{"compound": "α-cristobalite SiO2(101) with single silanols (one OH per surface Si) at 4.9 per nm²", "system": "reaction O-Sb(OEt)2* + H2O → O-Sb(OH)(OEt)* + EtOH (co-reactant's ligand exchange; following O-H* + Sb(OEt)3 → O-Sb(OEt)2* + EtOH; the grafted Sb is bonded to one O of the surface), slab model with a 1.63 nm² lateral cell", "method": "transition-state theory on ωB97M-V//r2SCAN+rVV10 with a CCSD(T) cluster correction", "remark": "r2SCAN+rVV10 missed its lab check on barriers", "log10 of the rate of crossing the barrier in s⁻¹ (from the gas at 1 Torr, per free site, 100 °C)": -2.6, "log10 of the rate of crossing the barrier in s⁻¹ (from the gas at 1 Torr, per free site, 200 °C)": -1.7, "log10 of the rate of crossing the barrier in s⁻¹ (from the gas at 1 Torr, per free site, 300 °C)": -1.1, "log10 of the rate of crossing the barrier in s⁻¹ (from the gas at 1 Torr, per free site, 400 °C)": -0.6, "log10 of the rate constant of crossing the barrier in s⁻¹ (from the adsorbed state, 100 °C)": -0.3, "log10 of the rate constant of crossing the barrier in s⁻¹ (from the adsorbed state, 200 °C)": 2.5}
{"compound": "Ge(110) surface with all other surface sites capped by H", "system": "reaction GeH3SiH3(g) → GeH3* + SiH3* (dissociative adsorption) at two bonded surface atoms (bare Ge and bare Ge), slab model with a 1.36 nm² lateral cell", "method": "transition-state theory on RPBE//r2SCAN+rVV10", "remark": "r2SCAN+rVV10 missed its lab check on barriers; a lower path may exist", "log10 of the rate of crossing the barrier in s⁻¹ (from the gas at 1 Torr, per free site, 300 °C)": -7.4, "log10 of the rate of crossing the barrier in s⁻¹ (from the gas at 1 Torr, per free site, 400 °C)": -6.1, "log10 of the rate of crossing the barrier in s⁻¹ (from the gas at 1 Torr, per free site, 500 °C)": -5.1}